DFT results

r2SCAN+rVV10 predicts that the band of the O-H stretch of hydrogen-bonded OH bonded to Ga and In (the higher in wavenumber of 2 such; one mode per cell) at the reacting site before the step O-H* + O-WF5* → (O)2WF4* + HF (earlier: WF6 binds at O-H and loses F as HF) on a-InGaZnO$_{4}$ surface at a coverage of 6.9 OH/nm² (cell area 1.2 nm²) (remark: such values missed their lab check in r2SCAN+rVV10; one small patch, and a learned potential made the glass; rough for a hydrogen-bonded group) has a fundamental frequency in the Morse oscillator model of 3437 cm^-1.
r2SCAN+rVV10 gives the band of the O-H stretch of hydrogen-bonded OH bonded to three Mg (the higher in wavenumber of 2 such; one mode per cell) at the reacting site after the step O-H* + Hf(NMe2)4 → O-Hf(NMe2)3* + HNMe2 on MgO(111) covered with bridging OH at 13.1 per square nanometre (cell area 0.9 nm²) (remark: such values missed their lab check in r2SCAN+rVV10; the product may have lower forms; rough for a hydrogen-bonded group) a fundamental frequency in the Morse oscillator model of 3398 cm^-1.
r2SCAN+rVV10 predicts that the band of the N-H stretch of hydrogen-bonded NH bonded to two Si (the higher in wavenumber of 2 such; one mode per cell) at the reacting site after the step N-H* + SiCl4 → N-SiCl3* + HCl on β-Si$_{3}$N$_{4}$(0001) with NH$_{2}$ and NH coverages of 6.0 and 6.0 nm⁻² (cell area 1.5 nm²) (remark: such values missed their lab check in r2SCAN+rVV10; the product may have lower forms; rough for a hydrogen-bonded group) has a fundamental frequency in the Morse oscillator model of 3099 cm^-1.
r2SCAN+rVV10 predicts that the band of the O-H stretch of weakly hydrogen-bonded OH bonded to Si (the higher in wavenumber of 2 such; one mode per cell) at the reacting site before the step Hf-O-H* + AlMe3 → Hf-O-AlMe2* + CH4 (earlier: HfCl4 binds at O-H and loses Cl as HCl, then H2O replaces the grafted group's Cl with OH, releasing HCl (three times)) on α-cristobalite SiO$_{2}$(101) surface with 4.9 single silanol groups per nm² (cell area 1.6 nm²) (remark: such values missed their lab check in r2SCAN+rVV10; rough for a hydrogen-bonded group) has a fundamental frequency in the Morse oscillator model of 3586 cm^-1.
r2SCAN+rVV10 gives the band of the O-H stretch of weakly hydrogen-bonded OH bonded to Hf and two La (one mode per cell) at the reacting site after the step O-H* + HfCl4 → O-HfCl3* + HCl on (0001)-oriented hexagonal La$_{2}$O$_{3}$ with a hydroxylated surface (OH coverage: 10.0 nm⁻²) (cell area 1.2 nm²) (remark: such values missed their lab check in r2SCAN+rVV10; one of several forms of this termination; the product may have lower forms; rough for a hydrogen-bonded group) a fundamental frequency in the Morse oscillator model of 3506 cm^-1.
r2SCAN+rVV10 gives the band of the O-H stretch of hydrogen-bonded OH bonded to two Al and Hf (2 modes per cell) at the reacting site before the step O-H* + O-Hf(OH)3* → (O)2Hf(OH)2* + H2O (earlier: HfCl4 binds at O-H and loses Cl as HCl, then H2O replaces the grafted group's Cl with OH, releasing HCl (three times)) on hydroxyl-terminated α-Al$_{2}$O$_{3}$(0001) (15.3 μ-OH/nm²) (cell area 1.4 nm²) (remark: such values missed their lab check in r2SCAN+rVV10; rough for a hydrogen-bonded group) a fundamental frequency in the Morse oscillator model of 3221 cm^-1.
r2SCAN+rVV10 gives the band of the O-H stretch of hydrogen-bonded OH bonded to two Hf (the lower in wavenumber of 2 such; one mode per cell) at the reacting site after the step O-H* + MoOCl4 → O-MoOCl3* + HCl on hydroxylated monoclinic HfO$_{2}$($\bar{1}$11) slab carrying 2.3 bridging and 2.3 terminal OH groups per square nanometer (cell area 1.3 nm²) (remark: such values missed their lab check in r2SCAN+rVV10; other bonds also changed, which the equation doesn't show; the product may have lower forms; rough for a hydrogen-bonded group) a fundamental frequency in the Morse oscillator model of 3140 cm^-1.